In$_{3}$Fe$_{2}$Mn (P4/mmm, tetragonal) by PET-OMat-S (machine-learned potential) (remark: not the ground state) → bulk modulus 74 GPa